crystal  case  method  remark  transition level above valence band of amorphous In2O3 (-1/-2) [eV]  transition level below conduction band of amorphous In2O3 (-1/-2) [eV]  transition level above valence band of amorphous HfO2 (-1/-2) [eV]  transition level below conduction band of amorphous HfO2 (-1/-2) [eV]
interstitial-type O defect near the boundary of non-crystalline HfO2 on non-crystalline In2O3  host a-HfO2, depth from interface 1: 3.1 Å, bonded neighbors: 3 Hf at q = 0, 3 Hf at q = -2  HSE06  one site in one model; a metastable level; includes a wider rearrangement of the stack; the defect moves or rebonds away from this site; not converged with the cell's size; its depth differs with its charge; this method missed its lab check  0.71  1.33  0.97  4.58